Computed values

crystal & space group & case & theory & result & experiment \\
\hline
PbGe3Te4 & R3m & - & BEEF-vdW & median optical excitation energy 2.277 eV & - \\
c-In2O3 & - & biaxial ε∥ = +1.5%, (111) plane & HSE06 & theoretical energy band gap 2.46 eV & unstrained In2O3 (cubic, Ia-3): band gap = 2.8 eV (direct) \\